At the DFT-PBEsol level, Pb2ZrNbO6 (P4/mmm) shows a lattice constant a of 4.091 Å, a lattice constant c of 8.188 Å, a density of 8.417 g/cm³, a mean distance to the nearest neighbour of 2.198 Å, a shortest distance from Pb to its first shell of neighbours of 2.887 Å and a longest distance from Pb to its first shell of neighbours of 2.901 Å.
According to Stillinger-Weber (force field), Zn7S4Se3 (R3m, no. 160) (remark: without LO-TO splitting) has a highest zone-center phonon frequency of 462 cm⁻¹.